Simulation summary

Crystal	Symmetry	Case	Functional	Result	observed
orthorhombic Cd3SSeTe	Imm2	-	GGA-PBEsol	density 5.515 g/cm³; mean distance to the nearest neighbour 2.624 Å; lattice constant a 4.353 Å; lattice constant b 4.354 Å; lattice constant c 18.29 Å; mean distance from the Cd site to its 4 nearest neighbours 2.661 Å	-
trigonal ScAlN2	P3m1	-	GGA-PBEsol	density 3.391 g/cm³; mean distance to the nearest neighbour 1.951 Å; lattice constant a 3.305 Å; lattice constant c 10.35 Å; mean distance from the Sc site to its 4 nearest neighbours 2.048 Å	-
trigonal PbGe3	P3m1	-	GGA-PBEsol	density 6.545 g/cm³; mean distance to the nearest neighbour 2.547 Å; lattice constant a 4.204 Å; lattice constant c 21.13 Å; mean distance from the Pb site to its 4 nearest neighbours 2.678 Å	-
cubic SrTiO3	Pm-3m	+1.5% uniaxial strain along [001]	GGA-PBE	density 4.938 g/cm³; mean distance to the nearest neighbour 2.134 Å; shortest distance from Sr to its first shell of neighbours 2.777 Å; longest distance from Sr to its first shell of neighbours 2.803 Å; mean transverse strain -0.348 %	unstrained SrTiO3 (tausonite, cubic perovskite, Pm-3m): density 5.12 g/cm³
cubic Cd3ZnTe4	P-43m	-	GGA-PBEsol	density 5.811 g/cm³; mean distance to the nearest neighbour 2.710 Å; lattice constant a 6.390 Å; mean distance from the Te site to its 4 nearest neighbours 2.769 Å	-
rhombohedral Sc2InGaSe6	R3	-	GGA-PBEsol	density 5.265 g/cm³; mean distance to the nearest neighbour 2.618 Å; lattice constant a 6.724 Å; lattice constant c 18.09 Å; mean distance from the Se site to its 4 nearest neighbours 2.686 Å	-
CaInAs	P-62m	-	GGA-PBE	density 4.876 g/cm³; mean distance to the nearest neighbour 3.050 Å; lattice constant a 7.947 Å; lattice constant c 4.293 Å; mean distance from the In site to its 12 nearest neighbours 3.340 Å	-
orthorhombic SnWS3Se	Ima2	-	r²SCAN	density 5.495 g/cm³; mean distance to the nearest neighbour 2.443 Å; lattice constant a 7.845 Å; lattice constant b 10.79 Å; lattice constant c 6.822 Å; mean distance from the W site to its 6 nearest neighbours 2.440 Å	-